DFT results

Calculations on the reaction O-[C4H12NSi]* + CoCp2 → O-Co(C5H5)* + [C4H12NSi]C5H5 (CoCp2 = bis(cyclopentadienyl)cobalt) at a full inhibitor layer of bis(dimethylamino)dimethylsilane (bound by SiMe2(NMe2)2 + H* → SiC4H12N* + C2H7N; 2.1 per nm²) on amorphous SiO2 with 4.1 OH/nm² (cell footprint 1.45 nm², gas pressure set to 10 Pa) with transition-state theory on rev-vdW-DF2//r²SCAN+rVV10 (remark: not checked against measurements; from a constrained structure, not a true saddle; its electronic state is in doubt; one patch of a glass that a learned potential made; the final products' energy is unknown; the slab has a lower form; with estimated vibrations) yield a log10(r_net / s⁻¹) per site at 150 °C, competing reactions neglected of -46.9, a log10(r_net / s⁻¹) per site at 250 °C, competing reactions neglected of -38.1 and a log10(r_net / s⁻¹) per site at 350 °C, competing reactions neglected of -32.1.
With DD-r²SCAN, we obtain for the V(O)-Al(Ga) associate in IGZO (P2/m) (ordered cation arrangement, at the O site with 2 Ga and 2 Zn nearest neighbours, mean distance 1.99 Å, net magnetization 1 μB in charge state +1 and 0 μB in charge state 0, metastable structure in charge state +1) (remark: one charge is never the lowest (negative U); the pair isn't bound at some charges; such values missed their lab check) a PL FWHM (0 K, hole capture, initial charge 0) of 0.47 eV.